Simulation summary

We ran PET-OMAD-S (machine-learned potential) on Ga₂LiKS₄ in I4̄, no. 82 and found that its bulk modulus is 31 GPa.
When Zn4P2IBr in I-4 is calculated with DFT (PBEsol), the bulk modulus is 46 GPa.
We ran PET-OMAD-S (machine-learned potential) on Nb₅TaAs₂P₄ in Imm2, no. 44 and found that its bulk modulus is 174 GPa.
When Zn₃MgCd₂Te₆ in P1, no. 1 is calculated with SevenNet-0 (machine-learned potential), the bulk modulus is 37 GPa.
When Rh₇Ti in Fm3̄m, no. 225 is calculated with SevenNet-l3i5 (machine-learned potential), the bulk modulus is 251 GPa.
We ran DFT (PBEsol) on PtMgBaGe₂ in I4̄m2, no. 119 and found that its bulk modulus is 71 GPa.
When CsSnTlCl6 in P312 is calculated with DFT (PBEsol), the bulk modulus is 12 GPa.
We ran HSE06 hybrid DFT on Ga₂IrSc in Cmcm, no. 63 and found that its bulk modulus is 126 GPa.
We ran PET-OMAD-S (machine-learned potential) on Rb2Te5 in C2/m and found that its bulk modulus is 18 GPa.
When B4As3P in P-43m is calculated with DFT-LDA, the bulk modulus is 156 GPa.
We ran r2SCAN meta-GGA on Zn₃Sr₂O₅ in Immm, no. 71 and found that its bulk modulus is 124 GPa.
When CdCuAgGeSe₃S in P1, no. 1 is calculated with DFT (PBEsol), the bulk modulus is 63 GPa.
When SnAuHf₄N₂ in P6̄m2, no. 187 is calculated with PET-OMat-S (machine-learned potential), the bulk modulus is 158 GPa.
When RuCoNbSi₂ in I4̄m2, no. 119 is calculated with DFT (PBEsol), the bulk modulus is 219 GPa.
We ran MACE-MPA-0 (machine-learned potential) on CrHfC in P3m1, no. 156 and found that its bulk modulus is 168 GPa.
When VZrTa₄N₆ in P6̄, no. 174 is calculated with MACE-MPA-0 (machine-learned potential), the bulk modulus is 236 GPa.
When RhCoNb₁₀ in C2/m, no. 12 is calculated with DFT (PBEsol), the bulk modulus is 198 GPa.
We ran DFT (PBEsol) on LiMgBi in R-3m and found that its bulk modulus is 31 GPa.
When Zr3TiO in Pm-3m is calculated with DFT (PBEsol), the bulk modulus is 144 GPa.
We ran DFT (PBEsol) on BiHgBaRb in F4̄3m, no. 216 and found that its bulk modulus is 23 GPa.
We ran MACE-MPA-0 (machine-learned potential) on In₂LiPtTi₂ in P6̄m2, no. 187 and found that its bulk modulus is 98 GPa.
When CaMgSe2 in R-3m is calculated with PET-OMat-S+D3(BJ) (machine-learned potential), the bulk modulus is 58 GPa.
We ran DFT (PBEsol) on Sr₂Li₃NaO₄ in Cm, no. 8 and found that its bulk modulus is 74 GPa.
We ran MACE-MPA-0 (machine-learned potential) on In₄CuRh₃ in P4/mmm, no. 123 and found that its bulk modulus is 122 GPa.
When TlAsF4 in C2 is calculated with DFT (PBEsol), the bulk modulus is 13 GPa.
We ran PET-OMat-S+D3(BJ) (machine-learned potential) on Hf₃S₅Te in R3, no. 146 and found that its bulk modulus is 34 GPa.
When SrSi2 in Pnma is calculated with DFT (PBEsol), the bulk modulus is 39 GPa. Experiment gives SrSi2 (SrSi2 type, P4332) a bulk modulus of 50.3 GPa.
We ran DFT-LDA on BiBa in P6̄m2, no. 187 and found that its bulk modulus is 31 GPa.
When Ta₄NbTiC₆ in C2/m, no. 12 is calculated with HSE06 hybrid DFT, the bulk modulus is 336 GPa.
When AuTi₂ in I4/mmm, no. 139 is calculated with DFT-LDA, the bulk modulus is 163 GPa.
When YGe₃ in Pm3̄m, no. 221 is calculated with DFT-LDA, the bulk modulus is 88 GPa.
We ran DFT (PBEsol) on Ag₂B in Immm, no. 71 and found that its bulk modulus is 141 GPa.